DFT results

compound	symmetry	theory	volume [A^3/atom]
SnRuCoMn	Pmmm, No. 47	r2SCAN	14